DFT results

According to r²SCAN+D3(BJ), C$_{16}$H$_6$Cl$_2$N$_4$ (P2$_1$/c) (remark: without LO-TO splitting) has a highest-frequency Γ mode without LO–TO splitting of 3200 cm-1.
At the PET-OMat-S (machine-learned potential) level, Pt3Zn2Sn (P-3m1) (remark: without LO-TO splitting) shows a highest-frequency Γ mode without LO–TO splitting of 174 cm-1.
According to PET-MAD-S 1.6 (machine-learned potential), Hf$_3$TaC$_4$ (Pm-3m) (remark: without LO-TO splitting) has a highest-frequency Γ mode without LO–TO splitting of 577 cm-1.
According to DFT-LDA, NpAu$_2$Ge$_2$ (I4/mmm) (remark: not the ground state; without LO-TO splitting) has a highest-frequency Γ mode without LO–TO splitting of 292 cm-1.